r²SCAN+rVV10 gives a rhombohedral InBiTe2(10-14) slab (R-3m, #166) (InBiTe2-terminated, with InBiTe2 beneath) a vacuum work function of 4.04 eV.

r²SCAN+rVV10 gives an orthorhombic BiSn3As4(1 1 0) slab (Cmmm, #65) (terminated by 2 As, with 2 Sn beneath) a vacuum work function of 5.43 eV.

r2SCAN gives the (111) surface of Co7NiSi16 (Fm-3m) (ending in 4 Si over Co3Ni) a vacuum work function of 5.18 eV.

r2SCAN gives a tetragonal Hf3Ge2(1 0 0) slab (P4/mbm, #127) (terminated by a half layer of Hf, with Ge beneath) a vacuum work function of 3.74 eV.